tetragonal CaScAg2 (P4/mmm); r²SCAN; minimum scandium–silver bond distance d_min: 2.92 Å; minimum calcium–silver bond distance d_min: 3.24 Å
monoclinic Ti20Si12C (P2/m); r²SCAN; G-modulus: 110 GPa; modulus of elasticity: 266 GPa; ν: 0.21; ρ: 4.42 g cm⁻³; hydrostatic bulk modulus: 153 GPa; universal anisotropy index A^U: 0.06
orthorhombic MgAu3Sn (Pmmn); r²SCAN; mean Bader effective charge QB of Mg: 1.64 e; mean Bader effective charge QB of Au: -0.74 e; mean Bader effective charge QB of Sn: 0.59 e
AmP (Fm-3m); r²SCAN; wavelength at the reflectance minimum: 540 nm; reflectance at the local minimum of the reflection spectrum: 28 %